1. Mg2CdS3 (Cmc21): r²SCAN, for one domain at 0 K magnitude of the longitudinal piezoelectric coefficient d33 along c 10.5 pC/N